Calculated properties

crystal; space group; case; method; computed band gap [eV]; experiment
ordered Mg0.5Zn0.5O; Cmmm, orthorhombic; +1.5% biaxial strain in the (001) plane, other dimensions held; MS1; 2.29; Mg0.5Zn0.5O (alloy): band gap = 4.5 eV (film, metastable solid solution)
CuMoZr2; Fm-3m, cubic; -; GGA-PBEsol; 0.00; -